DFT results

r²SCAN+rVV10 predicts that wurtzite AlN co-doped with Ca (8.33% of cation sites) and Ti (8.33% of cation sites) ((0001) film, in-plane biaxial strain +1%, a single quasi-random Al<sub>40</sub>Ca<sub>4</sub>Ti<sub>4</sub>N<sub>48</sub> configuration) (remark: this method missed its lab check) has an electromechanical coupling coefficient k_t² of 11.6 %. DFT-LDA gives wurtzite AlN with Hf on 6.25% of the cation sites and compensating vacancies on 2.08% of the cation sites ((0001) film at +3% biaxial strain, one quasi-random Al44Hf3N48 cell) (remark: the same calculation in r2SCAN+rVV10 missed its lab check) an electromechanical coupling coefficient k_t² of 27.4 %. r2SCAN meta-GGA gives wurtzite GaN doped with 33.3% Sc on the cation sites ((0001) film, in-plane biaxial strain -1%, a single quasi-random Ga<sub>32</sub>Sc<sub>16</sub>N<sub>48</sub> configuration) (remark: not checked against measurements) an electromechanical coupling coefficient k_t² of 5.6 %. r²SCAN+rVV10 gives wurtzite Al<sub>0.75</sub>Sc<sub>0.25</sub>N:Be (12.5% of cation sites) with compensating N vacancies (4.17% of N sites) (zero stress, one Al<sub>30</sub>Sc<sub>12</sub>Be<sub>6</sub>N<sub>46</sub> special quasirandom structure (SQS)) (remark: this method missed its lab check; functionals disagree widely) an electromechanical coupling coefficient k_t² of 11.5 %. DFT (PBEsol) predicts that wurtzite AlN co-doped with Mg (25% of cation sites) and Ta (12.5% of cation sites) ((0001) film, in-plane biaxial strain -3%, a single quasi-random Al<sub>30</sub>Mg<sub>12</sub>Ta<sub>6</sub>N<sub>48</sub> configuration) (remark: the same calculation in r2SCAN+rVV10 missed its lab check) has an electromechanical coupling coefficient k_t² of 5.7 %. DFT-LDA gives cation-deficient wurtzite ZnO with 4.17% of cation sites vacant to compensate Ga on 8.33% of cation sites (zero stress, one Zn<sub>42</sub>Ga<sub>4</sub>O<sub>48</sub> special quasirandom structure (SQS)) (remark: not checked against measurements) an electromechanical coupling coefficient k_t² of 8.1 %. r²SCAN+rVV10 predicts that wurtzite Al0.75Sc0.25N with La on 16.7% of the cation sites ((0001) film at +2% biaxial strain, one quasi-random Al28Sc12La8N48 cell) (remark: this method missed its lab check) has an electromechanical coupling coefficient k_t² of 18.5 %. DFT (PBEsol) predicts that wurtzite GaN doped with 16.7% Y on the cation sites ((0001) film, in-plane biaxial strain -1%, a single quasi-random Ga<sub>40</sub>Y<sub>8</sub>N<sub>48</sub> configuration) (remark: not checked against measurements) has an electromechanical coupling coefficient k_t² of 3.7 %. DFT-LDA gives wurtzite AlN doped with 25% Sb on the cation sites (zero stress, one Al<sub>36</sub>Sb<sub>12</sub>N<sub>48</sub> special quasirandom structure (SQS)) (remark: the same calculation in r2SCAN+rVV10 missed its lab check) an electromechanical coupling coefficient k_t² of 0.1 %. DFT (PBEsol) gives wz-GaN with Sc on 16.7% of all cation sites, added plane by plane to adjacent (0001) layers (variable-cell relaxation to zero stress, Ga<sub>40</sub>Sc<sub>8</sub>N<sub>48</sub> supercell) (remark: not checked against measurements) an electromechanical coupling coefficient k_t² of 2.0 %. r2SCAN meta-GGA gives wurtzite GaN co-doped with Mg (4.17% of cation sites) and Sn (4.17% of cation sites) (zero stress, one Ga<sub>44</sub>Mg<sub>2</sub>Sn<sub>2</sub>N<sub>48</sub> special quasirandom structure (SQS)) (remark: not checked against measurements) an electromechanical coupling coefficient k_t² of 1.7 %. r2SCAN meta-GGA predicts that wurtzite AlN with Mg on 12.5% of the cation sites and Hf on 12.5% of the cation sites, with the dopants confined to every second basal plane (stress-free, Al36Mg6Hf6N48 cell) (remark: the same calculation in r2SCAN+rVV10 missed its lab check) has an electromechanical coupling coefficient k_t² of 9.8 %. r2SCAN meta-GGA gives wurtzite GaN doped with 16.7% B on the cation sites ((0001) film, in-plane biaxial strain -3%, a single quasi-random Ga<sub>40</sub>B<sub>8</sub>N<sub>48</sub> configuration) (remark: not checked against measurements) an electromechanical coupling coefficient k_t² of 0.2 %. r2SCAN meta-GGA predicts that wurtzite GaN doped with 8.33% In on the cation sites (zero stress, one Ga<sub>44</sub>In<sub>4</sub>N<sub>48</sub> special quasirandom structure (SQS)) (remark: not checked against measurements) has an electromechanical coupling coefficient k_t² of 1.6 %. HSE06 hybrid DFT predicts that wurtzite GaN with substitutional Zn (8.33% of cations) and substitutional O (8.33% of anions) (zero stress, one Ga<sub>44</sub>Zn<sub>4</sub>N<sub>44</sub>O<sub>4</sub> special quasirandom structure (SQS)) (remark: not checked against measurements) has an electromechanical coupling coefficient k_t² of 1.7 %. HSE06 hybrid DFT gives cation-deficient wurtzite GaN with 4.17% of cation sites vacant to compensate Ge on 12.5% of cation sites (zero stress, one Ga<sub>40</sub>Ge<sub>6</sub>N<sub>48</sub> special quasirandom structure (SQS)) (remark: not checked against measurements) an electromechanical coupling coefficient k_t² of 1.8 %. HSE06 hybrid DFT predicts that wurtzite GaN co-doped with Ca (8.33% of cation sites) and Ti (8.33% of cation sites) (zero stress, one Ga<sub>40</sub>Ca<sub>4</sub>Ti<sub>4</sub>N<sub>48</sub> special quasirandom structure (SQS)) (remark: not checked against measurements) has an electromechanical coupling coefficient k_t² of 3.7 %. r2SCAN meta-GGA gives wurtzite AlN with Mg on 8.33% of the cation sites and Si on 8.33% of the cation sites ((0001) film at +3% biaxial strain, one quasi-random Al40Mg4Si4N48 cell) (remark: the same calculation in r2SCAN+rVV10 missed its lab check) an electromechanical coupling coefficient k_t² of 15.1 %. DFT-LDA predicts that wurtzite GaN with La on 33.3% of the cation sites ((0001) film at +2% biaxial strain, one quasi-random Ga32La16N48 cell) (remark: not checked against measurements; functionals disagree widely) has an electromechanical coupling coefficient k_t² of 5.6 %. DFT (PBEsol) predicts that wurtzite AlN with B on 4.17% of the cation sites and Lu on 4.17% of the cation sites (stress-free, one quasi-random Al44B2Lu2N48 cell) (remark: the same calculation in r2SCAN+rVV10 missed its lab check) has an electromechanical coupling coefficient k_t² of 7.6 %. r2SCAN meta-GGA predicts that wurtzite ZnO with Na on 25% of the cation sites and Ga on 25% of the cation sites (stress-free, one quasi-random Zn24Na12Ga12O48 cell) (remark: not checked against measurements; the gap is narrow, which makes responses unsure) has an electromechanical coupling coefficient k_t² of 10.2 %. HSE06 hybrid DFT gives wurtzite AlN with Mg on 25% of the cation sites and Mo on 8.33% of the cation sites (stress-free, one quasi-random Al32Mg12Mo4N48 cell) (remark: the same calculation in r2SCAN+rVV10 missed its lab check) an electromechanical coupling coefficient k_t² of 10.5 %. DFT (PBEsol) gives wurtzite AlN doped with 8.33% In on the cation sites ((0001) film, in-plane biaxial strain -3%, a single quasi-random Al<sub>44</sub>In<sub>4</sub>N<sub>48</sub> configuration) (remark: the same calculation in r2SCAN+rVV10 missed its lab check) an electromechanical coupling coefficient k_t² of 2.7 %. r2SCAN meta-GGA predicts that wurtzite AlN with Sc on 33.3% of the cation sites ((0001) film at -2% biaxial strain, one quasi-random Al32Sc16N48 cell) (remark: the same calculation in r2SCAN+rVV10 missed its lab check) has an electromechanical coupling coefficient k_t² of 9.7 %.